DFT results

hydroxylated m-ZrO2(001) surface at a bridging OH coverage of 7.5 nm⁻², band of the Mo-O stretch of O bonded to Mo (one mode per cell) at the reacting site after the step O-H* + MoO2Cl2 → O-MoO2Cl* + HCl, cell covering 1.1 square nanometres
functional: PBEsol
remark: not checked against measurements; the product may have lower forms
IR intensity per cell with the field normal to the surface: 74 km/mol

Si0.5Ge0.5(100), with OH on each dimer's Si and H on its Ge, on alternate sides of the row, band of the bend of GeH bonded to three Si (2 modes per cell) at the reacting site before the step O-H* + HfCl4 → O-HfCl3* + HCl, 1.2 nm² cell
functional: r2SCAN+rVV10
remark: not checked against measurements; one random arrangement of the alloy
IR intensity per cell with the field normal to the surface: 0.8 km/mol

otherwise H-covered Si(110), band of the bend of H bonded to two Si (one mode per cell) at the reacting site after the step SiH3* → SiH* + H2(g) (at two bonded surface atoms (Ge-SiH3 and Ge-H)), 1.3 nm² cell
functional: r2SCAN+rVV10
remark: not checked against measurements; the product may have lower forms
IR intensity per cell with the field normal to the surface: 2.1 km/mol

α-cristobalite SiO2(101) with 4.9 single silanols per nm², band of the torsion of OH bonded to Si (one mode per cell) at the reacting site before the step Zn-O-H* + Hf(NMe2)4 → Zn-O-Hf(NMe2)3* + HNMe2 (earlier: ZnMe2 binds at O-H and loses Me as CH4, then H2O replaces the grafted group's Me with OH, releasing CH4), 1.6 nm² cell
functional: rev-vdW-DF2
remark: not checked against measurements
IR intensity per cell with the field normal to the surface: 0.5 km/mol

hydroxylated m-HfO2(-111) surface (OH coverage: 2.3 nm⁻² terminal, 2.3 nm⁻² bridging), band of the bend of CH bonded to two C and Ru (the 6th highest in wavenumber of 6 such; 5 modes per cell) at the reacting site after the step O-H* + RuCp2 → O-Ru(C5H5)* + CpH, cell covering 1.3 square nanometres
functional: r2SCAN+rVV10
remark: not checked against measurements; the product may have lower forms
IR intensity per cell with the field normal to the surface: 40 km/mol

bare Mo(110), band of the W-F stretch of F bonded to Mo and W (2 modes per cell) at the reacting site after the step WF6 → WF5* + F*, 1.1 nm² cell
functional: r2SCAN+rVV10
remark: not checked against measurements; the product may have lower forms
IR intensity per cell with the field normal to the surface: 4.5 km/mol

amorphous InGaZnO4 surface with 6.9 OH groups per nm², band of the Al-O stretch of O bonded to Al, In and Zn (mixed with the skeletal bend at Al bonded to Cl and three O; Zn-O stretch of O bonded to Al, In and Zn; the lower in wavenumber of 2 such; one mode per cell) at the reacting site after the step O-H* + O-AlCl2* → (O)2AlCl* + HCl (earlier: AlCl3 monomer binds at O-H and loses Cl as HCl), cell covering 1.2 square nanometres
functional: PBEsol
remark: not checked against measurements; one small patch, and a learned potential made the glass; other bonds also changed, which the equation doesn't show; the product may have lower forms
IR intensity per cell with the field normal to the surface: 12 km/mol

adsorbate-free β-Si3N4(0001) surface, band of the rock of CH3 bonded to Si (the 2nd highest in wavenumber of 3 such; 3 modes per cell) at the reacting site after the step SiMe3(NMe2) → SiMe3* + NMe2*, cell covering 1.5 square nanometres
functional: PBEsol
remark: not checked against measurements; the product may have lower forms
IR intensity per cell with the field normal to the surface: 6.9 km/mol

hydroxylated α-Al2O3(0001), with 15.3 bridging OH per nm², band of the Al-O stretch of O bonded to two Al and Hf (mixed with the bend of CH bonded to two C; one mode per cell) at the reacting site after the step O-H* + Hf(MeCp)2Me(OMe) → O-Hf(MeCp)2(OMe)* + CH4, 1.4 nm² cell
functional: rev-vdW-DF2
remark: not checked against measurements; the product may have lower forms
IR intensity per cell with the field normal to the surface: 44 km/mol

bare Ru(0001), band of the C-C stretch of CH bonded to two C and Ru (mixed with the bend of CH bonded to two C and Ru; the highest in wavenumber of 4 such; one mode per cell) at the reacting site after the step C5H5* → C5H4* + H* (earlier: Cp is adsorbed alone), 1.0 nm² cell
functional: rev-vdW-DF2
remark: not checked against measurements; the product may have lower forms
IR intensity per cell with the field normal to the surface: 0.0 km/mol

bare Au(111), band of the rock of CH3 bonded to N (the highest in wavenumber of 4 such; one mode per cell) at the reacting site after the step SiMe3(NMe2) → SiMe3* + NMe2*, 1.2 nm² cell
functional: PBEsol
remark: not checked against measurements; the real surface's full reconstruction is left out; the product may have lower forms
IR intensity per cell with the field normal to the surface: 0.3 km/mol

pristine AlN(10-10), band of the Al-O stretch of O bonded to Al and Mo (mixed with the Mo-O stretch of O bonded to Al and Mo; one mode per cell) at the reacting site after the step MoO2Cl2 → MoO2Cl* + Cl*, cell covering 0.9 square nanometres
functional: rev-vdW-DF2
remark: not checked against measurements; the product may have lower forms
IR intensity per cell with the field normal to the surface: 12 km/mol